Calculated properties

Crystal & Symmetry & Case & Theory & Remark & Result \\
\hline
tetragonal Zr-Pd-Hg compound ZrPdHg2 & #123 & - & DFT-LDA & - & average volume per atom 19 Å3/atom \\
tetragonal Nb4SiBi2 & #140 & - & GAM & doubtful: it includes the strain energy of another functional's geometry & enthalpy of formation -0.4 eV atom⁻¹ \\
rhombohedral cobalt platinum germanide CoPtGe4 & #166 & (11-20) facet, 8.1 Å thick film & r2SCAN+rVV10 & - & work function 5.0 eV \\
hexagonal Y-Fe-Ni compound YFe3Ni2 & #191 & neutral yttrium on the iron site (Y_Fe), supercell size: 36 atoms & r2SCAN+rVV10 & - & N(E) within ~0.4 eV of E_F 0.774 states/eV per atom; degree of spin polarisation around E_F -53.96 %; M_tot per cell 47.57 Bohr magnetons; largest atomic spin magnetic moment 2.853 Bohr magnetons \\
rhombohedral La-Y compound La3Y2 & #166 & - & r2SCAN-L & - & N(E) within ~0.2 eV of E_F 1.505 states/eV per atom \\
monoclinic tin silicide Sn2Si5 & #12 & (100) facet, H-capped slab of thickness 16.4 Å & hybrid DFT (HSE06) & - & EA 3.8 eV \\
Mn4FePtNi4 & P4mm & (110) surface, 6.1 Å film & DFT (PBEsol) & - & magnetic moment per atom 2.0 Bohr magnetons per atom \\
SrYAuSe3 & P21/m & (010) surface, 8.2 Å film & r2SCAN+D3(BJ) & - & surface energy 0.7 J m-2 \\
trigonal ordered Sn0.25Si0.25Ge0.5 & #164 & (10-10) facet, H-capped slab of thickness 3.6 Å & hybrid DFT (HSE06) & - & EA 3.3 eV \\
Heusler FeCo2Ge & Fm-3m & - & DFT-LDA & doubtful & degree of spin polarisation around E_F -66.31 % \\
trigonal lithium palladium bromide Li2PdBr6 & #162 & atomically thin sheet, 1L & r2SCAN+D3(BJ) & - & EA 5.9 eV \\
rhombohedral Ca-La compound Ca3La2 & #166 & neutral interstitial hydrogen (H_i), supercell size: 35 atoms & DFT (PBEsol) & - & N(E) within ~0.4 eV of E_F 1.344 states/eV per atom \\